[DFT (r2SCAN)] SnBi2HfO6 (R3): ρ = 8.963 g/cm^3, mean nearest-neighbor separation = 2.172 angstrom, cell length a = 6.028 angstrom, lattice parameter c = 14.33 angstrom, avg. NN distance at the Sn site (6 neighbors) = 2.447 angstrom